Simulation summary

According to DFT (PBEsol), NdCo2Cd in Pmma, no. 51 has a formation energy from the elements of -0.1 eV per atom.
At the HSE06 hybrid DFT level, K2CdSnI6 in R3, no. 146 ((0001) plane strained biaxially by +1%) shows a calculated smallest direct gap of 2.350 eV, a hole effective mass (harmonic mean over directions) of 0.740 m₀, a strain energy of 0.660 meV atom⁻¹ and a half-trace of the in-plane stress tensor (compression negative) of 0.252 GPa.
According to DFT (PBEsol), Fe4As5O13 in P-1 (remark: not the ground state; doubtful: the cell isn't fully relaxed) has a maximum site-projected spin moment of 3.817 μB.
At the WC level, TaRuGe in P-6m2 shows a DOS within ~0.2 eV of EF of 0.492 states/eV per atom, an avg. Fermi velocity vF of 5.907 10⁵ m/s, a GH of 88.76 GPa, a VRH-averaged elastic modulus E of 236.6 GPa, a C11 of 411.8 GPa and a C12 of 238.2 GPa.